First-principles data

HSE06+SOC gives electrons in AlSb (P42/mnm) a peak relaxation-time-normalized power factor at 300 K with S at least 100 μV K⁻¹ in absolute value of 4.2 ×10¹⁰ W/(m K² s) and a peak relaxation-time-normalized power factor at 600 K with S at least 100 μV K⁻¹ in absolute value of 23 ×10¹⁰ W/(m K² s).
r²SCAN predicts that Sc5 Se4 Si1 (I4/m, No. 87) has a (1/ρ)(dρ/dT) at 300 K of 0.37 % per K, a ρ(77 K) of 3.6 micro-ohm cm, a 8 nm wire resistivity at 300 K along the best of three axes of 31 micro-ohm cm, a 300 K current-weighted mean free path of conduction electrons of 6.0 nm, a Drude relaxation time at 300 K of 11 fs and an electron thermal conductivity ke at 300 K (WF law) of 26 W/(m K).
r²SCAN+rVV10 predicts that C₂H₆KN₄O₄P (Fdd2, No. 43) has a % change in a per 1% change in cell volume of 0.24, a percent change in lattice parameter b per 1% change in volume of 0.24 and a % change in c per 1% change in cell volume of 0.52.
r²SCAN gives Ca2Hf3S8 (C2/m) (at 600 K) a κph of 1.8 W/(m K), a lattice thermal conductivity κ_pure of isotopically pure material of 1.8 W/(m K), a κL at 100 nm grain size of 1.3 W/(m K), a lattice heat diffusivity of 1.1 mm²/s, a volumetric heat capacity at constant volume of 1.68 MJ/(m³ K) and a heat-capacity-weighted anharmonic linewidth (% of frequency) of 4.9.
r²SCAN predicts that Ruddlesden-Popper strontium orthotitanate (I4/mmm, No. 139) has an rms displacement of O along one axis at 0 K of 6.0 pm, an rms displacement of O along one axis at 300 K of 8.8 pm, an rms displacement of Ti along one axis at 0 K of 3.7 pm, an rms displacement of Ti along one axis at 300 K of 6.2 pm, an rms displacement of Sr along one axis at 0 K of 4.0 pm and an rms displacement of Sr along one axis at 300 K of 7.9 pm.
r²SCAN gives Hf1 O1 Se1 (P2₁3, No. 198) a powder d_eff of 22.2 pm/V, a largest second-harmonic generation d coefficient for all-parallel polarisations of 30.4 pm/V, a refractive index n of 2.749 and a Miller's rule coefficient Δ of 0.079 pm/V.
r²SCAN+rVV10 predicts that Ga1 Si1 Te3 (P3̄1m, No. 162) (T = 300 K) has a median vg of heat-carrying phonons along the κ_max direction of 1.7 km s⁻¹ and a median phonon lifetime (heat-carrying modes, κ_max direction) of 6.7 ps.
In experiments on YScO3 (cubic sesquioxide, Ia-3), the thermal conductivity is 4.1 W/(m K) (single crystal, undoped). r²SCAN predicts that yttrium scandate (R3̄, No. 148) (T = 300 K) has a κph of 9.7 W/(m K), a lattice thermal conductivity κ_pure of isotopically pure material of 9.7 W/(m K), a κL at 100 nm grain size of 5.5 W/(m K), a lattice heat diffusivity of 3.9 mm²/s, a volumetric heat capacity at constant volume of 2.52 MJ/(m³ K) and a heat-capacity-weighted anharmonic linewidth (% of frequency) of 1.7.
HSE06+SOC predicts that electrons in LaY3Sc4O12 (Pm) has a 600 K Seebeck coefficient when doped to 1e+18 carriers per cubic centimeter of -729 μV K⁻¹, a 600 K Seebeck coefficient when doped to 1e+19 carriers per cubic centimeter of -531 μV K⁻¹, a 600 K Seebeck coefficient when doped to 1e+20 carriers per cubic centimeter of -334 μV K⁻¹ and a 600 K Seebeck coefficient when doped to 1e+21 carriers per cubic centimeter of -153 μV K⁻¹.
r²SCAN+rVV10 predicts that strontium calcium telluride (SrCa₅Te₆) (C2/m, No. 12) has a calculated lowest direct energy gap with spin–orbit effects of 2.41 eV.
r²SCAN predicts that CdSnGeAsP (P1) (at 600 K) has a median mean free path of heat-carrying phonons of 15 nm, a median group velocity of heat-carrying phonons of 1.9 km s⁻¹ and a median lifetime of heat-carrying phonons of 7.6 ps.
r²SCAN predicts that Ga2 Mo1 O10 Se2 (Pnma, No. 62) has an rms vibrational amplitude of gallium along a single axis at T = 0 K of 0.038 Å, an rms vibrational amplitude of molybdenum along a single axis at T = 0 K of 0.037 Å, an rms vibrational amplitude of selenium along a single axis at T = 0 K of 0.037 Å and an rms vibrational amplitude of oxygen along a single axis at T = 0 K of 0.059 Å.
r²SCAN+SOC predicts that barium antimonide (BaSb₃) (C2/m, No. 12) (remark: The undoped crystal's own electrons and holes change the coefficient by 10 μV/K or more up to 10²⁰ per cm³ at 300 K, up to 10²⁰ at 600 K and up to 10²¹ at 900 K, and the second set's often at heavier doping and lower temperature too. Those values, of which some even have their sign reversed, hang on the overlap, and on giving electrons and holes the same relaxation time. r2SCAN can close a real gap. HSE06 gives these bands no gap) has a σ/τ in the direction of maximum conductivity at zero doping and T = 300 K of 96 ×10¹⁸ per Ω m s, a σ/τ in the direction of maximum conductivity at zero doping and T = 600 K of 97 ×10¹⁸ per Ω m s, a σ/τ in the direction of maximum conductivity at zero doping and T = 900 K of 100 ×10¹⁸ per Ω m s, a second-largest eigenvalue of the σ/τ tensor at zero doping and 300 K of 42 ×10¹⁸ per Ω m s, a second-largest eigenvalue of the σ/τ tensor at zero doping and 600 K of 44 ×10¹⁸ per Ω m s and a second-largest eigenvalue of the σ/τ tensor at zero doping and 900 K of 46 ×10¹⁸ per Ω m s.
HSE06+SOC gives bismuth selenoiodide (Pnma, No. 62) a thermoelectric power of the undoped crystal at 900 K of -330 μV K⁻¹.
r²SCAN+rVV10 predicts that β-ferrous selenide (P4/nmm, No. 129) has an average Fe vibrational frequency ωav of 192 1/cm and an average Se vibrational frequency ωav of 153 1/cm.
r²SCAN predicts that LaRh intermetallic (Cmcm, No. 63) has a Drude plasma frequency of 3.0 eV, an rms Fermi velocity of 0.51 ×10⁶ m/s, a N(EF) for both spins of 0.33 per eV per atom, a λe-ph of 0.23, an electron–phonon transport coupling constant λtr of 0.23 and a λtr-weighted median phonon energy of 9.2 meV.
r²SCAN+rVV10 gives CuP4Se4I (Cmce) (at 300 K) a median velocity of phonons carrying heat along the worst-conducting direction of 1.0 km s⁻¹ and a median lifetime of heat-carrying phonons along the direction of lowest thermal conductivity of 19 ps.
r²SCAN+SOC gives pavonite (AgBi₃S₅) (remark: The undoped crystal's own electrons and holes change the coefficient by 10 μV/K or more up to 10¹⁹ per cm³ at 600 K and up to 10²⁰ at 900 K, and the second set's often at heavier doping and lower temperature too. Those values, of which some even have their sign reversed, hang on the gap, and on giving electrons and holes the same relaxation time. r2SCAN usually makes a gap too narrow. HSE06 gives these bands a gap of 0.64 eV) a thermoelectric power of the undoped crystal at 300 K of -172 μV K⁻¹, a thermoelectric power of the undoped crystal at 600 K of -92 μV K⁻¹ and a thermoelectric power of the undoped crystal at 900 K of -65 μV K⁻¹.
r²SCAN predicts that tantalum iron germanide (TaFeGe) (Pnma, No. 62) has a % change in a per 1% change in cell volume of 0.32, a percent change in lattice parameter b per 1% change in volume of 0.29 and a % change in c per 1% change in cell volume of 0.39.
r²SCAN+U gives zinc nickel oxide (ZnNiO₂) (R3̄m, No. 166) an rms vibrational amplitude of zinc along a single axis at T = 0 K of 0.040 Å, an rms vibrational amplitude of nickel along a single axis at T = 0 K of 0.038 Å and an rms vibrational amplitude of oxygen along a single axis at T = 0 K of 0.055 Å.
r²SCAN+rVV10 gives rubidium potassium calcium antimonide (RbKCa₂Sb₂) (P4mm, No. 99) (T = 300 K) a cubic anharmonic force as a percentage of the harmonic force at classical thermal displacements of 21, a % of heat-carrying phonon scattering from 4ph processes of 16 and a tunnelling contribution as a percentage of thermal conductivity of 6.
r²SCAN+U gives nickel indium fluoride (NiInF₆) (P1̄, No. 2) (T = 600 K) an ω at 50% κph accumulation of 51 1/cm and an ω at 90% κph accumulation of 158 1/cm.
HSE06+SOC gives hole transport in F1 In1 Mo1 O4 (C2/m, No. 12) (remark: The holes are so heavy that they may hop rather than move in bands, which the calculation assumes) a 300 K Seebeck coefficient when doped to 1e+18 carriers per cubic centimeter of 752 μV K⁻¹, a 300 K Seebeck coefficient when doped to 1e+19 carriers per cubic centimeter of 554 μV K⁻¹, a 300 K Seebeck coefficient when doped to 1e+20 carriers per cubic centimeter of 356 μV K⁻¹ and a 300 K Seebeck coefficient when doped to 1e+21 carriers per cubic centimeter of 168 μV K⁻¹.
r²SCAN predicts that YbAuBi intermetallic (P6₃mc, No. 186) has a bulk resistivity at room temperature of 87.0 micro-ohm cm.